Simulation summary

the reaction SiH2CH3* → SiHCH3* + H* on Si-terminated CoSi2(111) by optB88-vdW//rev-vdW-DF2 (remark: the same calculation in rev-vdW-DF2 missed its lab check) → activation barrier from the adsorbed reactant 0.19 eV
OH-terminated α-Al2O3(0001) with a bridging-OH coverage of 15.3 per nm², reaction O-H* + O-AlMe(OiPr)* → (O)2Al(OiPr)* + CH4 (later ligand exchange; following O-H* + AlMe2(OiPr) → O-AlMe(OiPr)* + CH4; the grafted Al is bonded to one O and one OH of the surface), 1.37 nm² cell by RPBE//r²SCAN+rVV10 (remark: r2SCAN+rVV10 missed its lab check on barriers) → activation barrier 1.02 eV, reverse barrier (from the adsorbed products) 1.97 eV
gas-phase dissociative ionization e⁻ + Se(tBu)Cl → SeCl⁺ + tBu + 2 e⁻ by r²SCAN-D4//ωB97X-D3(BJ) (remark: not checked against measurements) → thermochemical threshold energy at 0 K 11.52 eV
gaseous Ni(OAc)2, name: bis(acetato)nickel by B2GP-PLYP-D3(BJ)//ωB97X-D3(BJ) (remark: not checked against measurements) → anion vertical detachment energy 2.40 eV